[HSE06 with independent particles, at 589 nm] NaCl-type strontium monotelluride, wavelength: 589: HSE06 refractive index at 589 nm (for photon energies below the direct gap) = 2.46, HSE06 birefringence at 589 nm (if below the direct band gap) = 0.000